{"formula": "Ti2TaGe6", "sg": "C222", "xc": "PET-MAD-S 1.6 (machine-learned potential)", "remark": "without LO-TO splitting", "highest zone-center phonon frequency [cm⁻¹]": 281}
{"formula": "orthorhombic CuGeO3", "case": "-1% biaxial strain in the (001) plane", "xc": "HSE06+D3(BJ)", "remark": "not the ground state", "lowest optical phonon at the zone centre (negative if imaginary) [cm⁻¹]": 58.05}
{"formula": "Ca3GeS4", "sg": "Pmm2", "xc": "PET-OMat-S (machine-learned potential)", "shear modulus (Hill average) [GPa]": 34.56, "Young's modulus (Hill average) [GPa]": 85.24, "Poisson's ratio (Hill average)": 0.233, "longitudinal speed of sound in a polycrystal [km/s]": 5.848, "transverse speed of sound in a polycrystal [km/s]": 3.449, "elastic Debye temperature [K]": 400.4}
{"formula": "Al2Au2SSe3", "sg": "C2", "xc": "PET-OMAD-S+D3(BJ) (machine-learned potential)", "lowest optical phonon at the zone centre (negative if imaginary) [cm⁻¹]": 49.17}
{"formula": "AlAsPY", "sg": "Cc", "xc": "r2SCAN", "volume [Å³ per atom]": 22.4}
{"formula": "AgBiPb", "sg": "P63mc", "xc": "HISS", "bulk modulus [GPa]": 47}
{"formula": "N3WY", "sg": "R3c", "case": "-2% uniaxial strain along [11-20]", "xc": "DD-PBE0+SOC", "computed smallest direct gap [eV]": 2.024}
{"formula": "Mg2Ni2Y", "sg": "I4/mmm", "xc": "r2SCAN", "density of states within about 0.2 eV of the Fermi level [states/eV per atom]": 0.611}
{"formula": "zinc-blende GaN", "sg": "F-43m", "case": "+3% biaxial strain in the (110) plane", "xc": "Stillinger-Weber (force field)", "energy relative to the unstrained cell [meV/atom]": 24.69, "mean in-plane stress, positive in tension [GPa]": 11.22}
{"formula": "ordered Mg0.75Zn0.25O", "sg": "Pmm2", "case": "+3% biaxial strain in the (001) plane", "xc": "PBEsol", "energy relative to the unstrained cell [meV/atom]": 9.957, "mean in-plane stress, positive in tension [GPa]": 4.816}
{"formula": "GaN2Nb", "sg": "P3m1", "xc": "PBEsol", "remark": "without LO-TO splitting", "highest zone-center phonon frequency [cm⁻¹]": 599}
{"formula": "AuBr3ClKRb", "sg": "Pm", "xc": "HSE06", "lowest optical phonon at the zone centre (negative if imaginary) [cm⁻¹]": 44.45}
{"formula": "Ta2MnFeRu4", "sg": "I4/mmm", "xc": "r2SCAN", "density of states within about 0.2 eV of the Fermi level [states/eV per atom]": 0.498, "spin polarisation near the Fermi level [%]": 50.68, "largest spin moment on one atom [μB]": 3.795}
{"formula": "ordered InTe0.5Se0.5", "sg": "Cm", "case": "+3% uniaxial strain along [010]", "xc": "HSE06+D3", "longest distance from In to its first shell of neighbours [Å]": 2.859, "mean transverse strain [%]": -1.720}
{"formula": "Cl5CsIn4", "sg": "I4/m", "xc": "PET-OMAD-S (machine-learned potential)", "lowest optical phonon at the zone centre (negative if imaginary) [cm⁻¹]": -46.77}
{"formula": "Ag3As11", "sg": "Cm", "xc": "HSEsol", "mean electron effective mass [electron masses]": 0.19}
{"formula": "K2NiF4-type F4MgRb2", "sg": "I4/mmm", "xc": "PBEsol", "volume [Å³ per atom]": 16.1}
{"formula": "Ba2AsPS6", "sg": "R3", "xc": "HSE06+D3(BJ)", "formation energy [eV per atom]": -1.33}
{"formula": "Ag3Al5", "sg": "Pmm2", "xc": "PBEsol", "volume [Å³ per atom]": 16.2}
{"formula": "AlGaIn4P4Sb2", "sg": "P1", "xc": "HSE06", "lowest optical phonon at the zone centre (negative if imaginary) [cm⁻¹]": 49.95}
{"formula": "AgPd", "sg": "P-6m2", "xc": "r2SCAN", "elastic Debye temperature [K]": 270.4}
{"formula": "Ag2Se3Si", "sg": "P21/c", "case": "-2.4% uniaxial strain along [010]", "xc": "PBEsol+D3(BJ)", "computed smallest direct gap [eV]": 0.788}
{"formula": "Br4Se4TiZr", "sg": "C2", "xc": "rVV10", "mean electron effective mass [electron masses]": 1.06}
{"formula": "LuO8V2Y", "sg": "I-4m2", "xc": "HISS", "remark": "without LO-TO splitting", "highest zone-center phonon frequency [cm⁻¹]": 975}